First-principles data

Crystal, Symmetry, Case, Theory, Remark, Result
beta-gallium oxide, C2/m, "Ir_Ga defect, lowest-energy configuration for each charge state", HSE06, not checked against measurements, formation energy change ΔE_form of the defect in charge state 0 for a -1.5% hydrostatic change in cell volume 61 meV; formation energy change ΔE_form of the defect in charge state 0 for a +1.5% hydrostatic change in cell volume -59 meV; change in defect formation energy at -2% biaxial strain in the (001) plane for charge state 0 139 meV; change in defect formation energy at +2% biaxial strain in the (001) plane for charge state 0 -148 meV; ΔE_f (q = 0) at -1% strain under uniaxial stress along [100] 13 meV; ΔE_f (q = 0) at +1% strain under uniaxial stress along [100] -12 meV
the reaction Pt(CH3)2(CO)* → Pt(CH3)(CO)* + CH3* on Pt(111), -, -, harmonic transition-state theory on rev-vdW-DF2, this method missed its lab check on barriers, "base-10 logarithm of the forward reaction rate constant in s⁻¹ at 200 °C 7.6; base-10 logarithm of the forward reaction rate constant in s⁻¹ at 300 °C 8.4; base-10 logarithm of the forward reaction rate constant in s⁻¹ at 400 °C 9.1; lg(k_rev/s⁻¹) at 300 °C, site-normalised, unit coverages 5.2"
La on Si's site in a stack of amorphous HfO2 and amorphous SiO2 between TiN(001) electrodes with 1.7 more O per nm², -, "3.5 Å from the electrode's outer plane at interface 2 (with the amorphous SiO2), in the amorphous SiO2, at a site bonded to 4 O, 8.6×10¹³ per cm²", HSE06, one site in one model; the defect moves or rebonds away from this site; includes another atom's leaving its site; a hybrid's energy for a metal is a doubtful reference; not checked against measurements, formation energy at the electrode's Fermi level (against double hcp La and Si) -0.99 eV
hexagonal lanthanum oxide, P-3m1, "Hf_La–V_O pair, charge -2, spin 3/2, on the O site with 4 La at a mean 2.39 Å, about C3v symmetry, nucleus: O with 1 Hf at 2.02 Å and 3 La at 2.43 to 2.67 Å, 2.67 Å from the atom with the most spin, mean of 3 alike", PBEsol on HSE06 geometries, the ground state is unsure, ¹⁷O A_iso -0.34 MHz; ¹⁷O dipolar hyperfine coupling T (A∥ = a_iso + 2T) -1.00 MHz; eQV_zz/h at the ¹⁷O nucleus -1.52 MHz; site spin magnetisation (Voronoi-cell integration) 0.097 electrons
otherwise adsorbate-free AlAs(110) surface, -, "reaction AsH2C(CH3)3(g) + Cl* → AsHC(CH3)3* + HCl(g) (exchange with a surface group; the molecule's H atom bonds to the surface group's Cl atom, and the rest of the molecule stays on the surface) at a surface Al atom, neighbouring As site occupied by H, cell area 1.36 nm²", HSE06-D3(BJ)//r2SCAN+rVV10, not checked against measurements, "energy of adsorption before reaction, with negative values for bound states -1.45 eV; reaction energy from separated reactants to separated products 1.08 eV"
Si(111):OH (1 ML OH on the top Si atoms) after substitution of 2.6 OH nm⁻² by F, -, "reaction OH(surface) + HF(g) → F(surface) + H2O(g), in-plane supercell area: 1.15 nm2", HSE06//r2SCAN+rVV10, r2SCAN+rVV10 missed its lab check on metals, mean reaction energy between zero coverage and this coverage -0.34 eV; average ΔE of reaction over the coverage range from 0.9 per nm² to the present coverage -0.35 eV
β-Si3N4(0001) with 6.0 NH2 and 6.0 NH per nm², -, "C atom (in C4H12N2Sb; bonded to 3 H and N; one of 4 alike) of the adsorbed product of the step N-H* + Sb(NMe2)3 → N-Sb(NMe2)2* + HNMe2, coverage 0.67 per nm²", r2SCAN ΔSCF on r2SCAN+rVV10 geometries, "its lab check passed, but had no case like this; the product may have lower forms; less sure, as electrons probably drifted into a level that the hole pulls down", BE(C 1s) relative to E_vac of the surface prior to adsorption (single-line experimental calibration) 289.73 eV
"HfO2 (amorphous, 6.7 surface F per nm²)", -, "surface Hf atom (bonded to 3 O and 3 F; 2.7 Å below the adsorbate-free surface's top heavy atom) beside intact adsorbed H2O2, areal coverage of 0.84 per square nanometer", HSE06 ΔSCF on r2SCAN+rVV10 geometries, "its lab check passed, but had no case like this; one small patch, and a learned potential made the glass; the surface is metastable, as it has a lower form; its calibration, in a metal, may not carry over; a bond of the surface opens; less sure for a transition metal in a compound", BE(Hf 4f7/2) relative to E_vac of the surface prior to adsorption (single-line experimental calibration) 22.80 eV
reaction AlH2(EtCp)* → AlH2* + (EtCp)* on Al-terminated NiAl(100), -, -, optB88-vdW//rev-vdW-DF2, "this method puts whole depositions too far uphill; an adsorbate's ring lies on the surface, and has nearly left its metal", reaction energy at infinite separation of the adsorbed species -0.56 eV
O-vacancy defect near the HfO2(100) (orthorhombic)/SiO2 (amorphous) interface, -, "5.0 Å into the amorphous SiO2 from interface 1, total charge 0, reaction: Si-Si + H2O → Si-OH + H-Si", RPBE, one path at one site in one model; may include a change elsewhere in the stack; the products have a lower arrangement; the start differs between HSE06 and r2SCAN; not checked against measurements, reaction energy (negative = exothermic) -1.01 eV
amorphous indium gallium zinc oxide with an atomic ratio of In:Ga:Zn = 4:1:1, -, "In atom (bonded to 4 O; to 6 O without the defect; 2.56 Å from the defect) at an O vacancy (charge +2; the missing O was bonded to 3 In and 1 Ga; nearest metals Ga at 2.3 Å, In at 2.6 Å, In at 2.6 Å, In at 2.6 Å and Zn at 2.7 Å)", r2SCAN, "such values missed their lab check, which had only other elements; a learned potential made the glass", indium-115 quadrupolar coupling C_Q 210 MHz; quadrupolar asymmetry parameter η_Q 0.83
"aqueous oxidation of the Si-Si bond of SiF-Si at a corner of a ten-atom cage cut from silicon and capped with H, as on a (111) face (a cluster model of silicon) by peracetic acid with HF", -, "3 more explicit waters, c(etchant) = 1 mol/L, etchant preassembled, oxidation in multiple steps", PBE0-D3(BJ)/SMD//B3LYP-D4, this method missed its lab check, maximum Gibbs energy rise from the reactants or any minimum to a later transition state at 25 °C 76.9 kJ/mol; lg(k/s⁻¹) per bond from Eyring theory at 25 °C and c(preassociated etchant) = 1 mol/L -0.7
monoclinic ZrO2, P21/c, "Ir on Zr's site, charge +2, spin 3/2, about C1 symmetry, nucleus: Zr with 7 O at 2.04 to 2.25 Å, 3.23 Å from the atom with the most spin", HSE06, hardly checked against measurements for such a metal; the isotropic part is numerically unsure by about 3 MHz; the isotropic part lacks core polarization, ⁹¹Zr isotropic hyperfine coupling constant -5.70 MHz
8-formula-unit SrTiO3 perovskite supercell with 4 Ba substituted for Sr, -, "one quasi-random cell, (110) film at 0% biaxial strain, space group Cc", LDA, not checked against measurements; for one orientation of the dopants, strain energy relative to the unstrained cell -0.3 meV per formula unit; mean in-plane stress (positive for tension) 0.0 GPa
amorphous indium gallium zinc oxide with an atomic ratio of In:Ga:Zn = 3:2:1, -, "O atom (neighbours Ga at 1.82 Å (which has 4 O), Ga at 1.89 Å (4 O), In at 2.08 Å (5 O); 3.35 Å from the defect) at an O vacancy holding one H (charge +1; as H on metal; the missing O was bonded to 1 In and 2 Ga; nearest metals Ga at 1.7 Å, Ga at 2.1 Å, In at 2.5 Å, Ga at 3.0 Å and Zn at 3.6 Å)", r2SCAN, "not checked against measurements; a learned potential made the glass; without the cell's charged background, about 0.2 eV higher per unit of positive charge; with the core hole its sign may differ", "initial-state O 1s core-level binding energy shift relative to the O average in the defect-free film -0.09 eV; O 1s binding energy shift without final-state effects, relative to the same atom in the absence of the defect -0.35 eV"
Si4O5N2 film on the Si(001) substrate, -, Si atom (bonded to 2 O at 1.64 to 1.69 Å and 2 N at 1.69 to 1.77 Å; bonded to the added N; 1.7 Å into the amorphous Si4O5N2 from the interface) at an O vacancy with added NH (charge 0; 0.2 Å into the amorphous Si4O5N2 from the interface) in a stack, r2SCAN ΔSCF on HSE06 geometries, atoms' shifts narrowly missed their lab check; one small model of the interface; the frozen core made Si's shifts 12% too large in test molecules; includes this model's interface dipole, Si 2p core-level shift relative to the mean binding energy inside defect-free Si 3.60 eV
amorphous SiO2 surface carrying 4.1 × 10¹⁴ OH/cm², -, "band of the O-H stretch of weakly hydrogen-bonded OH bonded to Si (one mode per cell) at the reacting site before the step O-H* + O-Ru(EtCp)* → (O)2Ru* + EtCpH (earlier: Ru(EtCp)(dmpd) binds at O-H and loses dmpd as Hdmpd; dmpd = 2,4-dimethylpentadienyl), slab model with a cell area of 1.5 nm²", PBEsol, "not checked against measurements; one small patch, and a learned potential made the glass", out-of-plane IR intensity per cell 0.4 km/mol
amorphous In-Ga-Zn oxide (In:Ga:Zn = 1:2:1), -, "O atom (bonded to 2 In and 2 Zn; 2.98 Å from the defect) at an O vacancy holding two H (charge +2; as one H on metal and a hydroxyl; the missing O was bonded to 2 Ga and 1 Zn; nearest metals Ga at 1.7 Å, Zn at 2.1 Å, Ga at 2.9 Å, Ga at 3.1 Å and Zn at 3.3 Å)", LAK on r2SCAN geometries, such values missed their lab check; a learned potential made the glass; includes a lasting rearrangement of the glass, ¹⁷O quadrupole coupling C_Q (eQV_zz/h) 1.74 MHz
adsorbed SiH3 on Ir(211) with preadsorbed F at 12.8 atoms/nm², -, periodic surface cell of 1.09 square nanometres, rev-vdW-DF2, "the layer rearranges into a higher form than its reference, and a lower one may exist; a pose with a barely broken bond is lower; an adsorbed state may be short-lived", adsorbate net charge from Bader charge analysis 1.24 e; adsorbate-induced work function change -0.70 eV; highest harmonic wavenumber of the adsorbate 2214 1/cm
water-induced rupture of the Ge–Ge bond in the model germanium cluster GeH(GeH3)(OH)-GeH3 with the aid of H3PO4 in aqueous medium, -, "direct mechanism with no adduct intermediate, 3 additional explicit waters, etchant concentration 1 mol/L", r2SCAN-D4/SMD//B3LYP-D4, this method missed its lab check; ωB97M-V's barriers for Ge and SiGe are far above those from measured etch rates, "maximum Gibbs energy rise from the reactants or any minimum to a later transition state at 25 °C 142.5 kJ/mol; log10 k (Eyring, per bond, k in s⁻¹, 25 °C, 1 M etchant) -12.2"
otherwise adsorbate-free GaSb(110) surface, -, "reaction Al(CH3)2* → AlCH3* + CH3* (decomposition of an adsorbed fragment; the group's CH3 moves to a surface Ga atom that is bonded to its site, and its Al atom bonds to a surface Ga atom that is bonded to its site) at two bonded surface atoms (Ga-CH3 and Sb-Al(CH3)2), 1.58 nm² simulation cell", r2SCAN+rVV10, the surface rearranged as it relaxed, QTAIM (Bader) charge of the reacting Sb atom at the transition state -0.86 e; QTAIM (Bader) charge of the reacting Ga atom at the transition state 0.50 e; QTAIM (Bader) charge of the reacting Al atom at the transition state 2.04 e; QTAIM (Bader) charge of the reacting C atom at the transition state -0.47 e
"bare, unpassivated (0001) surface of the α polymorph of Al2O3", -, "N atom (bonded to H, and to O and Al of the surface; donating an H bond to O) of intact adsorbed NH, areal coverage of 0.73 per square nanometer", r2SCAN ΔSCF on r2SCAN+rVV10 geometries, "less sure, as electrons probably drifted into a level that the hole pulls down", BE(N 1s) relative to E_vac of the surface prior to adsorption (single-line experimental calibration) 403.67 eV
the reaction Zn(C2H5)2* → Zn(C2H5)* + C2H5* on Rh(111) precovered with 15.9 Zn per nm², -, 1.01 nm² cell, harmonic transition-state theory on RPBE//rev-vdW-DF2, "may be too fast, as any rise to the separated fragments isn't counted; the reactant is unbound in this method, so this means little", base-10 logarithm of the forward reaction rate constant in s⁻¹ at 200 °C 8.3; base-10 logarithm of the forward reaction rate constant in s⁻¹ at 300 °C 8.9; base-10 logarithm of the forward reaction rate constant in s⁻¹ at 400 °C 9.4
cubic ordered Ga0.75Al0.25P, P-43m, "Rh_Ga defect, atomically ordered alloy, growth limit most favourable to defect formation, rhodium and gallium chemical potentials of -1.3 and -0.59 eV, respectively, measured from the elements", r2SCAN with HSE06 band edges, a lower state may be missing; not checked against measurements, energy of formation for net charge +1 with the electron chemical potential at the VBM 1.86 eV; energy of formation for net charge 0 with the electron chemical potential at the VBM 2.53 eV; defect formation energy E^f for a mid-gap Fermi level 2.53 eV